First-principles data

When T2-Mo5B2Si (pressurized to 10 GPa) is calculated with PBEsol, the density of states within about 0.4 eV of the Fermi level is 0.596 states/eV per atom.
When Zr2WSiO8 (space group R3m) (uniaxially strained by +2.25% along [0001], zero transverse strain) is calculated with PBEsol (remark: doubtful: the average over energy may be far from the value at the Fermi level itself, and can even change the other way), the density of states within about 0.4 eV of the Fermi level is 0.345 states/eV per atom.